| compound | case | method | remark | result |
|---|---|---|---|---|
| clean (0001) surface of ruthenium | reaction Rh(acac)3 → Rh(acac)2* + acac* (Rh(acac)3 = tris(acetylacetonato)rhodium) at a full inhibitor layer of aniline (bound by aniline → C6H6N* + ½ H2; 1.9 per nm²), lateral cell area 1.57 nm², under 10 Pa of gas | transition-state theory on rev-vdW-DF2//r2SCAN+rVV10 | not checked against measurements; with estimated vibrations | log10(k/s⁻¹) from the adsorbed state at 250 °C -11.2 |
| clean (110) surface of tungsten | reaction C7H18NO2Si* → C3H8N* + C4H10O2Si* at a full inhibitor layer of (3-aminopropyl)triethoxysilane (bound by APTES → SiC7H18NO2* + C2H5O*; 1.3 per nm²), 1.48 nm² periodic slab model | r2SCAN+rVV10 | - | d_TS(Si–C) of the bond cleaved in the reaction 2.34 Å; lower bound on the imaginary frequency of the transition state 294 cm⁻¹; ZPE contribution to the barrier height -0.07 eV |
| clean (111) surface of iridium | tetrakis(dimethylamido)hafnium adsorbed on a full inhibitor layer of aniline (bound by aniline → aniline*; 1.3 per nm²), 1.59 nm² periodic slab model | transition-state theory on optB88-vdW//r2SCAN+rVV10 | not checked against measurements; with estimated vibrations | Arrhenius activation energy E_a,des for desorption of the intact molecule, T = 250 °C 1.25 eV; log10 of the rate coefficient for molecular desorption in s⁻¹ at 150 °C 4.2; log10 of the rate coefficient for molecular desorption in s⁻¹ at 250 °C 7.0; log10 of the rate coefficient for molecular desorption in s⁻¹ at 350 °C 9.0 |
| bare NiSi(010), in the setting Pnma, whose b is the shortest axis | tricarbonyl(trimethylenemethane)ruthenium adsorbed on a full inhibitor layer of butanethiol (bound by BuSH → C4H9S* + H*; 4.4 per nm²), less one molecule per cell,, 1.13 nm² cell | r2SCAN+rVV10 | a better pose may have been missed; the reference layer relaxed to a lower form; the slab has a lower form | nearest-neighbor distance from the molecule's O to inhibitor H 2.55 Å; vertical position of the precursor's Ru atom relative to the topmost non-hydrogen atom of the unperturbed layer, positive above 2.2 Å; net charge of the adsorbed molecule by Bader charge analysis -0.02 e |
| pair of bare Ru(0001) and, as its reference, amorphous SiO2 with 4.1 OH/nm² | initial uptake of bis(hexafluoroacetylacetonato)copper with no inhibitor, precursor partial pressure 10 Pa | transition-state theory on optB88-vdW//r2SCAN+rVV10 (no better than guessing on published processes) | r2SCAN+rVV10 missed its lab check on sticking probabilities; first steps on ideal surfaces, not a film's selectivity; one patch of a glass that a learned potential made; the limits are for a further step that takes 1 s or no time; the slab has a lower form; this approach missed its lab check on selectivity; uptake on Ru(0001) may be too high | minimum log10 ratio of the uptake rate on Ru(0001) to that on SiO2 at 150 °C 0.0; upper estimate of log10 of the uptake rate on Ru(0001) relative to SiO2 at 150 °C 1.0 |
| bare TiN(100) surface | reaction Ru(cymene)(chd) → Ru(cymene)* + chd* (Ru(cymene)(chd) = (1,3-cyclohexadiene)(p-cymene)ruthenium) at a full inhibitor layer of bis(dimethylamino)dimethylsilane (bound by SiMe2(NMe2)2 → SiC4H12N* + C2H6N*; 1.1 per nm²), less one molecule per cell,, lateral cell area 1.78 nm², under 10 Pa of gas | transition-state theory on optB88-vdW//r2SCAN+rVV10 | not checked against measurements; with estimated vibrations | common logarithm of the net per-site reaction rate in s⁻¹ at 150 °C, competition from other reactions ignored 0.7; common logarithm of the net per-site reaction rate in s⁻¹ at 250 °C, competition from other reactions ignored 1.4; common logarithm of the net per-site reaction rate in s⁻¹ at 350 °C, competition from other reactions ignored 0.8 |
| α-cristobalite SiO2(101) with 4.9 Si-H per nm² | (cyclopentadienyl)tris(dimethylamido)hafnium adsorbed, 1.63 nm² cell, gas at 10 Pa | transition-state theory on r2SCAN+rVV10 | not checked against measurements | log10(θ) at adsorption-desorption equilibrium for the intact molecule, 250 °C, reactions ignored -9.8 |
| clean (110) surface of molybdenum | reaction MoO2Cl2 → MoO2Cl* + Cl* at a full inhibitor layer of phenylphosphonic acid (bound by PhPO3H2 → PC6H6O3* + ½ H2; 2.0 per nm²), less one molecule per cell,, 1.54 nm² periodic slab model | rev-vdW-DF2//r2SCAN+rVV10 | not checked against measurements | E(adsorbed products) − E(separated reactants) -4.76 eV |
| amorphous Al2O3 bearing 7.2 fluorine atoms per square nanometer | reaction Ru(EtCp)2 → Ru(EtCp)* + EtCp* (Ru(EtCp)2 = bis(ethylcyclopentadienyl)ruthenium), lateral cell area 1.11 nm², under 10 Pa of gas | transition-state theory on r2SCAN+rVV10 | this method missed its lab check on sticking probabilities; an unconfirmed saddle; crowded by its periodic images; one patch of a glass that a learned potential made; the saddle may be that of another motion; the slab has a lower form; with estimated vibrations | E_a(from adsorbed state, 250 °C) in the Arrhenius rate law 3.57 eV; log₁₀ of the Arrhenius prefactor for the surface reaction starting from the adsorbed state, in s⁻¹, at 250 °C 12.9; log10(k/s⁻¹) from the adsorbed state at 250 °C -21.5; log10(k_−1/s⁻¹) for the reverse step at 250 °C 8.7; base-10 logarithm of the per-site forward rate in s⁻¹ at 250 °C, assuming no reverse reaction -23.9 |
| amorphous Si3N4 with F and NH surface densities of 4.3 and 4.3 nm⁻², respectively | bis(ethylbenzene)molybdenum adsorbed, 1.16 nm² periodic slab model | r2SCAN+rVV10 | crowded by its periodic images; one patch of a glass that a learned potential made; the slab has a lower form | μ_cell(after adsorption) − μ_cell(before adsorption), positive for the positive end outward 0.10 e Å; zero-point energy (ZPE) contribution to the adsorption energy 0.02 eV; entropy change upon adsorption within the harmonic approximation, T = 250 °C, p = 1 bar -191 J/(mol K) |
| clean (111) surface of rhodium | reaction MoOCl4 → MoCl4* + O*, 0.99 nm² periodic slab model | rev-vdW-DF2//r2SCAN+rVV10 | r2SCAN+rVV10 missed its lab check on barriers; a lower path may exist; a lower, reacted state exists; its electronic state is in doubt; r2SCAN+rVV10's magnetism here may be an artefact | reaction barrier from the adsorbed state 0.89 eV |
| aminated m-HfO2(001) with 3.8 bridging NH2/nm² and 3.8 bridging OH/nm² | reaction O-H* + HfCl4 → O-HfCl3* + HCl, lateral cell area 1.06 nm², under 10 Pa of gas | transition-state theory on optB88-vdW//r2SCAN+rVV10 | r2SCAN+rVV10 missed its lab check on sticking probabilities; the slab has a lower form | E_a(from adsorbed state, 250 °C) in the Arrhenius rate law 1.00 eV; log10(k/s⁻¹) from the adsorbed state at 250 °C 3.1; log10(k_−1/s⁻¹) for the reverse step at 250 °C 2.2; log10 of the reactive sticking coefficient at 250 °C 0.0 |
| 4H-SiC(0001) surface with one OH group bonded to each topmost Si | reaction Ru(PhEt)(Et-chd) → Ru(PhEt)* + Et-chd (with further changes of bonds; Ru(PhEt)(Et-chd) = (1-ethyl-1,4-cyclohexadiene)(ethylbenzene)ruthenium), lateral cell area 0.98 nm², under 10 Pa of gas | transition-state theory on r2SCAN+rVV10 | this method missed its lab check on sticking probabilities; a lower path may exist; crowded by its periodic images; from a constrained structure, not a true saddle; on the hexagonally stacked one of this polytype's two terraces; other bonds change too; with estimated vibrations | common logarithm of the net per-site reaction rate in s⁻¹ at 150 °C, competition from other reactions ignored -23.8; common logarithm of the net per-site reaction rate in s⁻¹ at 250 °C, competition from other reactions ignored -19.6; common logarithm of the net per-site reaction rate in s⁻¹ at 350 °C, competition from other reactions ignored -16.6; common logarithm of the net per-site reaction rate in s⁻¹ at 450 °C, competition from other reactions ignored -14.5 |
| OH-terminated a-MoO3 (4.1 OH/nm²) as a model for molybdenum native oxide | MoCl5 adsorbed on a full inhibitor layer of (dimethylamino)trimethylsilane (bound by SiMe3(NMe2) + H* → SiC3H9* + C2H7N; 2.7 per nm²), 1.46 nm² periodic slab model | transition-state theory on r2SCAN+rVV10 | not checked against measurements; a surface atom is drawn up, over an unknown barrier; one patch of a glass that a learned potential made; with estimated vibrations | log10 of the rate coefficient for molecular desorption in s⁻¹ at 250 °C 11.9 |
| clean (111) surface of platinum | reaction C6H9* + H2 → hexyne + H* at a full inhibitor layer of 3-hexyne (bound by hexyne → C6H9* + ½ H2; 3.0 per nm²), lateral cell area 1.67 nm², under 10 Pa of gas | transition-state theory on optB88-vdW//r2SCAN+rVV10 | r2SCAN+rVV10 missed its lab check on layers' densities and losses | E_a(from adsorbed state, 250 °C) in the Arrhenius rate law 0.85 eV; log10(k/s⁻¹) from the adsorbed state at 250 °C 2.2; log10(k_−1/s⁻¹) for the reverse step at 250 °C -0.6; E_A (Arrhenius) for volatile product desorption at 250 °C 1.93 eV; common logarithm of k_des in s⁻¹ for the volatile product at 250 °C 1.9; log10 of the reactive sticking coefficient at 250 °C -9.9 |
| bare Cu(111) | reaction Si(OH)(OtBu)3 → C12H27O4Si* + H* (by O-H scission; Si(OH)(OtBu)3 = tris(tert-butoxy)(hydroxy)silane) at a full inhibitor layer of butanethiol (bound by BuSH → C4H9S* + ½ H2; 6.1 per nm²), 1.48 nm² cell, gas at 10 Pa | transition-state theory on rev-vdW-DF2//r2SCAN+rVV10 | not checked against measurements; a structure isn't fully relaxed; a surface atom is drawn up, over an unknown barrier; an inhibitor lifts off the surface, over an unknown barrier; from a constrained structure, not a true saddle; includes a rearrangement of the surface; with estimated vibrations | E_a(from adsorbed state, 250 °C) in the Arrhenius rate law 4.11 eV; log10(k/s⁻¹) from the adsorbed state at 250 °C -25.6; log10 of the reactive sticking coefficient at 250 °C -41.3 |